Calculated properties

| crystal | space group | functional | modulus of rigidity [GPa] | elastic modulus [GPa] |
|---|---|---|---|---|
| LaNi5In | No. 194 | r2SCAN meta-GGA | 49 | 131 |
| α-bismuth orthoniobate | - | r2SCAN+rVV10 | 35 | 94 |
| La2TaN3 | No. 15 | r2SCAN meta-GGA | 67 | 174 |
| Ag8In | I4/mmm | r2SCAN meta-GGA | 28 | 77 |